Simulation summary

| Crystal | Case | Method | ¹³C Fermi contact term a [MHz] | b(¹³C) (where A∥ = a + 2b) [MHz] | Site spin magnetisation (Voronoi-cell integration) [electrons] |
|---|---|---|---|---|---|
| beta-silicon carbide | point defect Au<sub>Si</sub>, 3C polytype, charge -2, spin 1/2, about Cs symmetry, nucleus: C with 4 Si at 1.87 to 1.91 Å, 2.92 Å from the atom with the most spin, mean of 2 alike | PBEsol on HSE06 geometries | 14.0 | 2.83 | 0.027 |